DFT results

[LAK] Chevrel-phase AgMo6S8, relaxed using the r2SCAN functional: vF (Fermi-surface average) = 2.13 ×10⁵ m/s